crystal	symmetry	case	theory	remark	ΔQ (-2/-3) [amu^½ Å]	largest atomic displacement between the -2 and -3 charge states [Å]
4H-SiC	P6₃mc	V_{Si}-C_{Si}, on a hexagonal Si lattice site and a quasi-cubic Si lattice site, respectively, total spin moment 2 μB in the -2 charge state and 1 μB in the -3 charge state	r2SCAN	the spin is unsure	0.61	0.06